TiNI [Pmmn] | GGA-PBE | ΔE<sub>f</sub>: -1.2 eV/atom
BaAgAs [P63/mmc] | GGA-PBE | mass per unit volume: 6.25 g cm⁻³ | E<sub>compound</sub> − E<sub>competing</sub> phases: -89 meV/atom | cohesive energy per atom: 3.27 eV/atom | Fermi-level density of states: 0.003 per eV per atom